DFT results

Q: What does r2SCAN meta-GGA give for CuGa$_2$AsS$_2$ (I-4m2)?
A: The mean atomic volume is 20 Å³ per atom.

Task: estimate the r²SCAN+D3(BJ) result for W3MoO8 (Pmm2).
Answer: mean atomic volume 11 Å³ per atom

Task: estimate the PET-OMat-S (machine-learned potential) result for Mg$_3$Cd$_3$Pt$_4$Au$_2$ (I4/mmm).
Answer: mean atomic volume 17 Å³ per atom

Task: estimate the AM05 result for Al3B3As4Sb2 (P3m1) (-1.5% biaxial strain in the (0001) plane).
Answer: mean atomic volume 19 Å³ per atom

Task: estimate the r2SCAN meta-GGA result for BaZrAs$_2$O$_8$ (C2/m).
Answer: mean atomic volume 16 Å³ per atom

Task: estimate the HISS result for Fr$_2$BaSrF$_6$ (Fm-3m) (biaxially strained by +1% in the (111) plane).
Answer: mean atomic volume 24 Å³ per atom

Q: What does r2SCAN meta-GGA give for Cu$_2$MnSnSSe$_3$ (Cm)?
A: The mean atomic volume is 23 Å³ per atom.

Task: estimate the HSE06 hybrid DFT result for AgCuIn2Te4 (I-42m).
Answer: mean atomic volume 32 Å³ per atom

Q: What does AM05 give for hexagonal Ni$_3$N?
A: The mean atomic volume is 10 Å³ per atom.

Q: What does DFT-LDA give for Hg$_2$Ga$_2$O$_5$ (R3m)?
A: The mean atomic volume is 13 Å³ per atom.

Q: What does N12 give for La$_2$CoCuC (P4/mmm)?
A: The mean atomic volume is 20 Å³ per atom.

Q: What does MACE-MPA-0 (machine-learned potential) give for CsRbNa$_2$Ti$_2$O$_6$ (Amm2) ([100] axis strained uniaxially by +3.6%)?
A: The mean atomic volume is 16 Å³ per atom.